Calculated properties

Task: estimate the hybrid DFT (HSE06) result for interstitial H near the interface of nitrided SiO2 on the polar faces of 4H-SiC (4.9 Å into the 4H-SiC from interface 1, the Si face, (0001), of 4H-SiC against nitrided SiO2, bonded to 1 C + 1 Si at charge +1, bonded to 4 Si at charge -1) (remark: one site in one model; shallow levels aren't counted; its depth differs with its charge).
Answer: stable charge state q at E_F = E_V (4H-SiC) 1 e and equilibrium charge state at E_F = E_C in 4H-SiC -1 e